Formula	Symmetry	System	Functional	Calculated band gap [eV]
tetragonal Zn₂AuPt₃	#123	-	HSE06	0.0
monoclinic Sn₃Ti₂SSe₉	#8	2D sheet, 1-layer slab	LDA	0.0
tetragonal YLa₂Mg(1 1 0) slab	#99	5.2 Å thick film	HISS	0.0
monoclinic Cd₂PbSe₃(0 1 0) slab	#15	6.2 Å thick film	HSE12	1.3